Computed values

| crystal | space group | system | theory | remark | result |
|---|---|---|---|---|---|
| tetragonal perovskite barium titanium oxide | - | Ru_Ba center | DFT-HSE06 | the perfect host is probably unstable at 0 K; a charge may not be stable; a further charge may be stable | minimum stable charge state -2 e |
| the gas-phase dissociation SiCl(NMe2)⁻ → SiCl + NMe2⁻ | - | - | ωB97M-V//ωB97X-D3(BJ) | not checked against measurements | ΔE_diss(0 K) 3.75 eV |
| amorphous InGaZnO_x (In/Ga/Zn molar ratio 1/1/2) | - | In atom (with a share of the trapped electrons; neighbours O at 2.16, 2.17, 2.19, 2.20 and 2.61 Å; nearest metal In at 2.96 Å; 3.96 Å from the defect) at an O vacancy holding one H (charge -1; as H on metal; the missing O was bonded to 1 In, 1 Ga and 2 Zn; nearest metals Zn at 1.9 Å, Zn at 1.9 Å, In at 2.5 Å, Ga at 2.9 Å and In at 3.4 Å) | HSE06 ΔSCF on r2SCAN geometries | not checked against measurements; a learned potential made the glass; it may ionize in a larger cell; metals trap two of the electrons, and in HSE06 such forms are almost never as stable as charge +1; includes a lasting rearrangement of the glass; without the cell's charged background, about 0.2 eV higher per unit of positive charge | XPS chemical shift ΔEb of the In 3d level relative to its mean in the defect-free film 0.00 eV |
| amorphous InGaZnO_x (In/Ga/Zn molar ratio 2/1/3) | - | 12 Ga atoms, defect-free, quenched sample 1 | DFT-r2SCAN | such values missed their lab check; a learned potential made the glass | site-averaged absolute value of C_Q for ⁷¹Ga (all Ga sites) 15.0 MHz; mean abs(C_Q) of ⁷¹Ga (6 sites, Ga–O CN = 4) 13.2 MHz; mean abs(C_Q) of ⁷¹Ga (6 sites, Ga–O CN = 5) 16.8 MHz |
| polar orthorhombic (Pca21) HfO2 with Ba on 3.12% of the cation sites and compensating vacancies on 1.56% of the O sites | - | (111) film at +1% biaxial strain, one quasi-random Hf31BaO63 cell, uniform polarization reversal with the polar and spacer layers swapping roles | DFT-PBEsol | the same calculation in r2SCAN+rVV10 missed its lab check; real films switch at far lower fields | ideal coercive field from the steepest point of the switching energy profile, forward 13.7 MV/cm; Ec,int from the path's maximum slope, backward direction 12.2 MV/cm |
| amorphous form of InGaZnO4 | - | O atom (bonded to 3 In; 2.99 Å from the defect) at an O vacancy holding one H (charge -1; as H on metal; the missing O was bonded to 1 In, 1 Ga and 2 Zn; nearest metals Ga at 1.7 Å, Zn at 2.0 Å, Zn at 2.4 Å, In at 3.1 Å and Ga at 3.2 Å) | HSE06 on r2SCAN geometries | such values missed their lab check; a learned potential made the glass; it may ionize in a larger cell; metals trap two of the electrons, and in HSE06 such forms are almost never as stable as charge +1 | ¹⁷O quadrupolar coupling constant C_Q 5.61 MHz |
| Rh (metallic rhodium) | Fm-3m, no. 225 | O_i center, under 1 bar each of H2O and H2, if no compound forms | PBEsol on rescaled r2SCAN geometries | the same calculation in r2SCAN missed its lab check on heats of solution | base-10 logarithm of the solid solubility of oxygen at 100 °C in atoms per matrix atom -53.3; base-10 logarithm of the solid solubility of oxygen at 400 °C in atoms per matrix atom -30.5; base-10 logarithm of the solid solubility of oxygen at 800 °C in atoms per matrix atom -19.8 |
| AlMe3 adsorbed on bare Ru(10-10) | - | coverage 1.09 per nm², intact | vdW-DF2 | the same calculation in r2SCAN+rVV10 missed its lab check; partly dissociated, with a bond stretched by over 18%; counts from the monomer, though the vapour can be largely dimers; at best metastable, as a reacted form is lower in r2SCAN+rVV10 | binding energy to the surface (negative if bound) -1.36 eV |